DFT results

When diffusion of the pair of substitutional Mg and a vacancy on Si sites along the (011) twin boundary in MnP-type NiSi is calculated with r2SCAN (remark: not checked against measurements), the E_segr vs the same defect in bulk NiSi (<0 = bound) is -0.36 eV.